formula  case  functional  remark  Mg 2p3/2 BE (vs. E_vac of the adsorbate-free surface, one-point calibration to experiment) [eV]
pristine MgO (100) facet  surface Mg atom (bonded to 3 O, and to C of the adsorbate; 0.5 Å above the adsorbate-free surface's top heavy atom) beside the adsorbed product of the step AlMe3 → AlMe2* + Me*, coverage 0.71 per nm²  HSE06 ΔSCF on r²SCAN+rVV10 geometries  its lab check passed, but had no case like this; its calibration, in a metal, may not carry over; the product may have lower forms  53.04